Simulation summary

formula  space group  system  functional  magnetic moment [Bohr magnetons per atom]
Co6Cu2AgAl6  #69  -  BEEF-vdW  0.47
FePt2Zn(110) slab  #123  9.8 Å film  mBEEF  0.92
Zr6MnBi2  P-62m  -  DFT (PBEsol)  0.11
Ir2RhCo3  P3m1  (11-20) surface, 6.6 Å film  hybrid DFT (HSE06)  1.23